Compound, System, Method, Remark, Result
clean Si(001)-2×1, "band of the torsion of BH2 bonded to Si (one mode per cell) at the reacting site after the step BH3(g) → BH2* + H* (at the two atoms of one dimer (bare Si and bare Si)), 2.4 nm² cell", rev-vdW-DF2, the product may have lower forms, harmonic frequency 469 cm⁻¹
"hydroxylated α-cristobalite SiO2(101) (single silanols, 4.9 OH/nm²)", "band of the antisymmetric C-H stretch of CH3 bonded to Si (4 modes per cell) at the reacting site after the step O-H* + SiMe2(NMe2)2 → O-SiMe2(NMe2)* + HNMe2, cell covering 1.6 square nanometres", r2SCAN+rVV10, such values missed their lab check in r2SCAN+rVV10; the product may have lower forms, intensity-weighted mean harmonic frequency 3100 cm⁻¹; anharmonic wavenumber estimated from a Morse potential 2973 cm⁻¹; harmonic wavenumber with deuterium substituted for hydrogen 2293 cm⁻¹